Computed values

hexagonal Ti₄Al₃ (P6₃/m), (0001)-oriented surface, slab thickness = 9.0 Å by DFT (r2SCAN) => work function 4.4 eV
tetragonal MgY₂Se₃ (I4/mmm), (100)-oriented surface, slab thickness = 7.9 Å by DFT (r2SCAN) => work function 3.1 eV
tetragonal IrNi₅Zn₄ (P4/mmm), (101)-oriented surface, slab thickness = 7.8 Å by DFT (r2SCAN) => work function 4.3 eV
monoclinic Bi₃AsSe₂ (C2/c), (010)-oriented surface, slab thickness = 6.9 Å by hybrid DFT (HSE06) => work function 4.2 eV
rhombohedral CaAu₂Al (R3̄m), (112̄0)-oriented surface, slab thickness = 6.7 Å by hybrid DFT (HSE06) => work function 3.1 eV
orthorhombic Sr₂Ir₂CuSi₃ (Amm2), (010)-oriented surface, slab thickness = 4.2 Å by DFT (LDA) => work function 2.6 eV
B2 ScZn (Pm-3m), (110) surface, 11.7 Å film by DFT (r2SCAN) => work function 3.9 eV
TiAuAl (P-6m2), (11-20) surface, 8.7 Å film by DFT (PBEsol) => work function 4.6 eV